First-principles data

[LDA] C19H14F6N2 (P-1) (remark: doubtful: the cell isn't fully relaxed): theoretical smallest direct gap = 1.628 eV
[HSE06] Mg3Cd2ZnS6 (P3m1): theoretical smallest direct gap = 2.819 eV, hole effective mass m_h* harmonically averaged over directions = 0.646 m_e
[GW (G0W0@r2SCAN)] tetragonal ordered K0.6Na0.4Br (I4/mmm, no. 139), on the lattice of K3In2Br5: theoretical smallest direct gap = 6.417 eV
[HSE12] tetragonal CsAuSe2 (P4/mbm, no. 127): theoretical smallest direct gap = 2.459 eV